First-principles data

According to DFT-LDA, Ba2 F8 Pb1 Sn1 (space group P4mm) has a conduction-band effective mass of 0.60 m_0.
At the revTPSS level, Al1 Bi2 Fe1 O6 (space group R3) (+1.6% biaxial strain in the (11-20) plane) (remark: doubtful) shows a conduction-band effective mass of 5.95 m_0.
At the GGA-PBEsol level, Ba1 O6 Sr1 Zr2 (space group R3m) shows a conduction-band effective mass of 0.52 m_0.
According to GGA-PBE, C2 Si1 Zr1 (space group P63mc) has a conduction-band effective mass of 0.48 m_0.